First-principles data

Crystal & Symmetry & Case & Functional & Result \\
\hline
trigonal PbMg$_2$F$_6$ & P$\bar{3}$1m & - & PET-MAD-S 1.6 (machine-learned potential) & mean atomic volume 14.0 Å³ per atom \\
tetragonal ZnIrCa$_2$C & P4/mmm & - & PET-OMat-S (machine-learned potential) & enthalpy of formation -0.29 eV/atom \\
trigonal Sn$_3$Pb$_3$S$_2$Se$_4$ & P$\bar{3}$m1 & - & OFR2 & enthalpy of formation -0.53 eV/atom \\
orthorhombic MoReVNbB$_4$ & Amm2 & ε$_{biax}$ = +1% in the (100) plane & PBEsol & mean atomic volume 10.1 Å³ per atom \\
Ga3Al2P4Bi & R3m & - & r2SCAN & theoretical band-gap energy 0.00 eV \\
monoclinic ZnSnPb$_2$S$_4$ & Pm & external pressure of 4 GPa & LDA & directionally averaged hole effective mass (harmonic mean) 0.445 m₀ \\
trigonal In$_2$MgS$_3$ & P$\bar{3}$m1 & keeping the MgY$_2$S$_3$ lattice & HSE06 & theoretical band-gap energy 0.00 eV \\
tetragonal Mg$_4$RbSb$_3$ & P4/mmm & uniaxial [001] strain of -1% & r2SCAN+D4 & CBM effective mass 0.37 m₀ \\